We ran PW91 on MgSrCl₄ in Cmc2₁ (remark: doubtful: it includes the strain energy of another functional's geometry) and found that its E_form is -2.2 eV/atom.

We ran LDA on SnGe₂WO₈ in Cmm2 (remark: doubtful: it includes the strain energy of another functional's geometry) and found that its E_form is -2.0 eV/atom.

We ran MACE-MPA-0 (machine-learned potential) on Fe₃Ru₃La₂Si₄ in P2/m and found that its E_form is -0.5 eV/atom.

We ran LDA on Sn2Ge5Si in P3m1 and found that its E_form is 0.1 eV/atom.